[HSE06] Cu2NiIr (space group C2/m, No. 12), (100) biaxial strain, ε = +1%: density of states within about 0.2 eV of the Fermi level = 0.363 states/eV per atom, mean Fermi velocity = 5.726 10⁵ m/s, energy relative to the unstrained cell = 3.456 meV/atom, mean in-plane stress, positive in tension = 4.495 GPa
[N12] beta-WB (space group Cmcm), -1.2% biaxial strain in the (001) plane: density of states within about 0.2 eV of the Fermi level = 0.392 states/eV per atom, mean Fermi velocity = 6.573 10⁵ m/s, energy relative to the unstrained cell = 5.619 meV/atom, mean in-plane stress, positive in tension = -7.121 GPa
[OFR2] Pt3V2 (space group Immm, No. 71), (100) biaxial strain, ε = -3%: density of states within about 0.2 eV of the Fermi level = 0.849 states/eV per atom
[PBEsol] Co4Ge (space group C2/c, No. 15): density of states within about 0.2 eV of the Fermi level = 0.950 states/eV per atom, spin polarisation near the Fermi level = -42.07 %, largest spin moment on one atom = 1.446 μB
[OFR2] Ga3Co4Mg (space group R-3m, No. 166): density of states within about 0.2 eV of the Fermi level = 0.320 states/eV per atom
[LDA] W7Nb (space group P4/mmm, No. 123), pressurized to 16 GPa: density of states within about 0.2 eV of the Fermi level = 0.377 states/eV per atom
[PBEsol] Mo3S4Se2, 2D slab: density of states within about 0.2 eV of the Fermi level = 0.436 states/eV per atom, spin polarisation near the Fermi level = 20.29 %, largest spin moment on one atom = 0.762 μB
[WC] CdIn8 (space group I4/mmm), at 2 GPa: density of states within about 0.2 eV of the Fermi level = 0.425 states/eV per atom
[r2SCAN+SOC] PdLaSi2 (space group Cmcm, No. 63), (001) biaxial strain, ε = +2.25%: density of states within about 0.2 eV of the Fermi level = 0.396 states/eV per atom
[HSE06] Li3Ag2Au4 (space group C2/m, No. 12), at the lattice parameters of Au4Cu2Li3: density of states within about 0.2 eV of the Fermi level = 0.208 states/eV per atom
[OFR2] TlGeTe3 (space group P21/m), at 0.5 GPa (remark: doubtful: the cells may differ in a second way, such as a distortion that only some of them made, so their differences needn't come from the stated change): density of states within about 0.2 eV of the Fermi level = 0.427 states/eV per atom
[PBEsol] Co2Ta (space group Fd-3m, No. 227), pressurized to 12 GPa: density of states within about 0.2 eV of the Fermi level = 1.380 states/eV per atom, spin polarisation near the Fermi level = -10.81 %, largest spin moment on one atom = 0.239 μB